compound	case	theory	remark	smallest bonded Cu–Cu distance [angstrom]	longest Cu–Cu bond length [angstrom]	Cu(surface)-Ru(adsorbate) bond distance [angstrom]
adsorbate-free Cu(111)	surface Cu atom (bonded to 9 Cu, and to Ru of the adsorbate; level with the adsorbate-free surface's top heavy atom; one of 2 alike) beside intact adsorbed tricarbonyl(1,3-cyclohexadiene)ruthenium, θ = 1.14 nm⁻²	r2SCAN+rVV10	partly dissociated, with a bond stretched by over 18%; at best metastable, as a reacted form is lower	2.45	2.68	2.57